DFT results

Q: What does DFT (PBEsol) give for La3Mg4Tb in P4/mmm, no. 123?
A: The D(E) averaged from about 0.2 eV below to about 0.2 eV above E_F is 1.733 states/eV per atom, the spin polarisation of the electronic states near the Fermi level is -41.67 % and the largest on-site spin moment is 5.922 μB.

Task: estimate the rev-vdW-DF2 result for WTi2S6 in C2/m, no. 12.
Answer: D(E) averaged from about 0.2 eV below to about 0.2 eV above E_F 0.479 states/eV per atom

Q: What does DFT (PBEsol) give for Ca2Cd3Cu2 in C2/m, no. 12?
A: The D(E) averaged from about 0.2 eV below to about 0.2 eV above E_F is 0.473 states/eV per atom.

Q: What does r2SCAN meta-GGA give for Hf2Ti2Cu3 in P3m1?
A: The D(E) averaged from about 0.2 eV below to about 0.2 eV above E_F is 1.173 states/eV per atom.

Task: estimate the DFT (PBEsol) result for La2CuSi2 in C2/m, no. 12.
Answer: D(E) averaged from about 0.2 eV below to about 0.2 eV above E_F 0.618 states/eV per atom

Q: What does DFT-LDA give for MnRu2Li in Fm-3m, no. 225 (remark: not the ground state)?
A: The D(E) averaged from about 0.2 eV below to about 0.2 eV above E_F is 1.065 states/eV per atom, the average v_F is 2.603 10⁵ m/s and the largest on-site spin moment is 0.000 μB.

Task: estimate the MVS result for WSnSSe3 in Cm, no. 8.
Answer: D(E) averaged from about 0.2 eV below to about 0.2 eV above E_F 0.246 states/eV per atom

Task: estimate the HLE17 result for TaTiCo2 in P4/mmm, no. 123 (uniaxially strained by -4.5% along [001], zero transverse strain).
Answer: D(E) averaged from about 0.2 eV below to about 0.2 eV above E_F 1.274 states/eV per atom and average v_F 3.303 10⁵ m/s

Q: What does SOGGA give for VRe in P21/m, no. 11?
A: The D(E) averaged from about 0.2 eV below to about 0.2 eV above E_F is 0.574 states/eV per atom, the average v_F is 5.368 10⁵ m/s and the relative energy vs. the Imma polymorph is 54.19 meV per atom.

Q: What does revTPSS give for LaCuO3 in R-3c (-3% uniaxial strain along [0001])?
A: The D(E) averaged from about 0.2 eV below to about 0.2 eV above E_F is 0.267 states/eV per atom.

Task: estimate the DFT-LDA result for ZnSb2 in P-3m1, no. 164 (using the CdSb2 cell parameters).
Answer: D(E) averaged from about 0.2 eV below to about 0.2 eV above E_F 0.411 states/eV per atom and average v_F 8.459 10⁵ m/s

Q: What does WC+SOC give for L12 TaCo3 in Pm-3m, no. 221?
A: The D(E) averaged from about 0.2 eV below to about 0.2 eV above E_F is 0.975 states/eV per atom and the average v_F is 2.523 10⁵ m/s.

Q: What does MS0 give for CMn2 in P-3m1, no. 164?
A: The D(E) averaged from about 0.2 eV below to about 0.2 eV above E_F is 0.635 states/eV per atom, the average v_F is 3.291 10⁵ m/s, the spin polarisation of the electronic states near the Fermi level is -23.67 % and the largest on-site spin moment is 2.636 μB.

Task: estimate the r²SCAN+rVV10 result for HfV6Mn2 in C2/m, no. 12.
Answer: D(E) averaged from about 0.2 eV below to about 0.2 eV above E_F 0.974 states/eV per atom

Q: What does DFT-LDA give for cubic BaNbO3 (+2% biaxial (110) strain at constant perpendicular cell length)?
A: The D(E) averaged from about 0.2 eV below to about 0.2 eV above E_F is 0.262 states/eV per atom.

Q: What does HSE06 hybrid DFT give for Nb5Mn in P4/mmm, no. 123 (+2% uniaxial deformation along [100])?
A: The D(E) averaged from about 0.2 eV below to about 0.2 eV above E_F is 0.786 states/eV per atom.

Task: estimate the EV93 result for CuSiS2Se in C2/m, no. 12 (biaxially strained by +3.6% in the (001) plane).
Answer: D(E) averaged from about 0.2 eV below to about 0.2 eV above E_F 0.679 states/eV per atom

Q: What does DFT (PBEsol) give for Sc4SiSe3 in Cmmm, no. 65?
A: The D(E) averaged from about 0.2 eV below to about 0.2 eV above E_F is 0.425 states/eV per atom, the arithmetic mean of the Voigt and Reuss shear moduli is 53.13 GPa, the E_VRH is 132.2 GPa, the Voigt-Reuss-Hill Poisson ratio ν_VRH is 0.244, the aggregate compressional wave velocity V_P is 5.796 km/s and the transverse wave speed c_T in a polycrystalline solid is 3.371 km/s.

Q: What does SOGGA give for Zr4P3O in Cmmm, no. 65?
A: The D(E) averaged from about 0.2 eV below to about 0.2 eV above E_F is 0.506 states/eV per atom.

Q: What does r2SCAN meta-GGA give for TaWIrCo5 in Amm2, no. 38?
A: The D(E) averaged from about 0.2 eV below to about 0.2 eV above E_F is 0.814 states/eV per atom, the arithmetic mean of the Voigt and Reuss shear moduli is 151.4 GPa, the E_VRH is 389.2 GPa, the Voigt-Reuss-Hill Poisson ratio ν_VRH is 0.285, the aggregate compressional wave velocity V_P is 5.862 km/s and the transverse wave speed c_T in a polycrystalline solid is 3.213 km/s.

Q: What does DFT (PBEsol) give for Hf3InO in Cmcm, no. 63?
A: The D(E) averaged from about 0.2 eV below to about 0.2 eV above E_F is 0.464 states/eV per atom.

Task: estimate the HSE06 hybrid DFT result for Pt2Pd3Cu in P4/mmm (+0.8% uniaxial strain along [100]).
Answer: D(E) averaged from about 0.2 eV below to about 0.2 eV above E_F 0.918 states/eV per atom

Q: What does r²SCAN+SOC give for GdNiPb2 in P4/nmm, no. 129?
A: The D(E) averaged from about 0.2 eV below to about 0.2 eV above E_F is 0.638 states/eV per atom, the largest on-site spin moment is 6.816 μB and the largest magnitude of the atomic orbital moment μ_L is 0.015 μB.

Q: What does r2SCAN meta-GGA give for B20 CrGe (uniaxially strained by +1.5% along [111], zero transverse strain)?
A: The D(E) averaged from about 0.2 eV below to about 0.2 eV above E_F is 0.500 states/eV per atom, the spin polarisation of the electronic states near the Fermi level is -55.62 % and the largest on-site spin moment is 2.161 μB.